First-principles data

Si (space group Fd-3m), interstitial Al at the perfect 60° dislocation, Burgers vector 1/2⟨110⟩, line along ⟨110⟩, glide plane (111), core structure: glide set, with a 5/7 ring and its core atoms paired along the line, one defect per 15.4 Å of line | DFT (r2SCAN) | shortest interatomic distance from Al in the bulk crystal (charge state +1) 2.48 Å | Lowdin charge of Al, bulk defect in charge state +1 0.24 e